Simulation summary

| compound | case | theory | remark | result |
|---|---|---|---|---|
| bulk ZnO (P63mc) in which thallium occupies 6.25% of the zinc positions (impurity density 2.6×10²¹ cm⁻³) | periodic neutral impurities, r2SCAN lattice of the undoped host | r²SCAN | not checked against measurements | change from spin-orbit coupling in the Fermi level's depth in the band (undoped host with as many electrons in rigid bands) 0.000 eV |
| Zn_In-substituted γ-InSe (R3m) at an Zn fraction of 2% on the In site, 3.4×10²⁰ cm⁻³ | bulk layered crystal, periodic array of neutral dopants, site beside 3 Se and 1 In (in its layer's lower half, along z), at the undoped r2SCAN+rVV10 lattice, site symmetry 3m | r²SCAN on r²SCAN+rVV10 geometries | not checked against measurements; another form is close in energy, and other methods may prefer it | change from spin-orbit coupling in the Fermi level's depth in the band (undoped host with as many holes in rigid bands) 0.012 eV |